r2SCAN gives La3YN4 (Pm-3m) an electron density-of-states effective mass of 0.63 mₑ, a 300 K effective density of conduction-band states N<sub>C</sub> of 1.3e+19 per cm³, an energy separation to the next conduction band of 0.00 eV, an effective mass of holes of 0.62 mₑ, a hole density-of-states effective mass of 1.1 mₑ and a valence band effective density of states N<sub>v</sub> at room temperature of 3.1e+19 per cm³. r2SCAN predicts that Ca<sub>2</sub>InGaO<sub>5</sub> (Cmc2<sub>1</sub>) has an electron density-of-states effective mass of 0.35 mₑ, a 300 K effective density of conduction-band states N<sub>C</sub> of 5.1e+18 per cm³, an energy separation to the next conduction band of 1.35 eV, an effective mass of holes of 2.2 mₑ, a hole density-of-states effective mass of 7.6 mₑ and a valence band effective density of states N<sub>v</sub> at room temperature of 5.2e+20 per cm³. r2SCAN predicts that HgMnS<sub>2</sub> (R-3m) has an electron density-of-states effective mass of 3.9 mₑ, a 300 K effective density of conduction-band states N<sub>C</sub> of 1.9e+20 per cm³, a CB1–CB2 separation within the CBM spin channel of 0.27 eV, an effective mass of holes of 0.38 mₑ, a hole density-of-states effective mass of 2.5 mₑ and a valence band effective density of states N<sub>v</sub> at room temperature of 1e+20 per cm³. r²SCAN+U predicts that PbNiIn2O6 (R3, #146) has an electron density-of-states effective mass of 0.19 mₑ, a 300 K effective density of conduction-band states N<sub>C</sub> of 2.1e+18 per cm³, a CB1–CB2 separation within the CBM spin channel of 1.96 eV, an effective mass of holes of 7.4 mₑ, a hole density-of-states effective mass of 11 mₑ and a valence band effective density of states N<sub>v</sub> at room temperature of 9.7e+20 per cm³.